A 2D slab of hafnium selenide HfSe2 (isotropic in-plane strain of -0.5%) was studied in r2SCAN+SOC, where its ionization potential equals 6.60 eV.
Within HSE03, a 2D slab of BiSbSe3 (isotropic in-plane strain of +4.8%) (remark: doubtful) is found to have an ionization potential of 6.16 eV.
A sheet of SnPtSe2S2 (+4.5% biaxial strain in its plane) was studied in PBE, where its ionization potential equals 5.77 eV.
A 2D slab of Pt3TeS2Se3 (isotropic in-plane strain of -2%) was studied in PBE0@PBE, where its ionization potential equals 6.22 eV.
A 2D slab of Ti4N4Cl3Br was studied in PBEsol (remark: doubtful), where its ionization potential equals 6.46 eV.
A sheet of AlN was studied in HSE06, where its ionization potential equals 6.14 eV.
A 2D slab of cobalt niobium sulfide CoNbS4 (uniaxial ε = +0.5% along the shortest lattice translation) was studied in PBE, where its ionization potential equals 5.29 eV.
Within r2SCAN, a sheet of GeSb2Se4 (+2% uniaxial strain in its plane, at right angles to a shortest lattice vector) (remark: doubtful) is found to have an ionization potential of 4.98 eV.